formula	space group	functional	remark	result
trigonal InCa2S3	P-3m1	r2SCAN+rVV10, for the best-conducting or the mean polarisation	above a zero of ε1 at 0.23 eV that is too damped to count	energy of the lowest plasmon for the best-conducting or the mean polarisation 0.58 eV
Mg4TlPb3	Im-3m	DFT-r2SCAN	-	formation energy -0.06 eV per atom